* monoclinic Ag2P2Te3S3 [Cm]: PET-OMat-S (machine-learned potential) highest zone-center phonon frequency of the computed cell 522.8 cm⁻¹
* monoclinic Li2CO3 [C2/m]: GGA-PBEsol highest zone-center phonon frequency of the computed cell 1469 cm⁻¹
* monoclinic SnCs2BrCl2I3 [Cm]: GGA-PBE highest zone-center phonon frequency of the computed cell 255.5 cm⁻¹, ΔH_mix relative to Cs2SnCl3I3 (Fmm2) and Cs2SnBr3I3 (Fmm2) 0.024 meV/atom
* monoclinic Mo2ZnCdO8 [P2]: PET-MAD-S 1.6 (machine-learned potential) highest zone-center phonon frequency of the computed cell 859.4 cm⁻¹
* orthorhombic BeBrCl [Ima2]: PBE+D3(BJ) highest zone-center phonon frequency of the computed cell 648.6 cm⁻¹, ΔH_mix relative to BeCl2 (Ibam) and BeBr2 (Ibam) 2.439 meV/atom
* Rh2ZnO4 spinel: GGA-PBE highest zone-center phonon frequency of the computed cell 575.9 cm⁻¹
* ScCoSi [Fmmm]: PET-OMat-S (machine-learned potential) highest zone-center phonon frequency of the computed cell 356.2 cm⁻¹
* reidite (ZrSiO4): PET-MAD-S 1.6 (machine-learned potential) highest zone-center phonon frequency of the computed cell 869.9 cm⁻¹
* cubic Ag4BrCl3 [Pm-3m]: GGA-PBEsol highest zone-center phonon frequency of the computed cell 173.0 cm⁻¹, ΔH_mix relative to AgCl (Fm-3m) and AgBr (Fm-3m) 4.581 meV/atom
* orthorhombic Sn4SiGe3O16 [Pmm2]: rigid-ion Morse (force field) highest zone-center phonon frequency of the computed cell 961.3 cm⁻¹, ΔH_mix relative to SnGeO4 (I41md) and SnSiO4 (I41md) 2.745 meV/atom
* ZrTiO4 [C2]: GGA-PBEsol highest zone-center phonon frequency of the computed cell 821.6 cm⁻¹
* tetragonal ZnMgO2 [P4/mmm]: PBEsol+U highest zone-center phonon frequency of the computed cell 501.6 cm⁻¹, ΔH_mix relative to ZnO (Fm-3m) and MgO (Fm-3m) -9.065 meV/atom
* rhombohedral Ta2LiNaO6 [R3]: r²SCAN highest zone-center phonon frequency of the computed cell 799.5 cm⁻¹, ΔH_mix relative to LiTaO3 (R-3) and NaTaO3 (R-3) 8.687 meV/atom
* rhombohedral MgGeTi2O6 [R3]: MACE-MPA-0 (machine-learned potential) highest zone-center phonon frequency of the computed cell 717.4 cm⁻¹
* rocksalt CsH: GGA-PBEsol highest zone-center phonon frequency of the computed cell 488.8 cm⁻¹
* orthorhombic C3Si7 [Imm2]: GFN1-xTB (tight binding) (remark: doubtful: it relaxed to a cell whose proportions differ from the given one's by over 8%) highest zone-center phonon frequency of the computed cell 709.0 cm⁻¹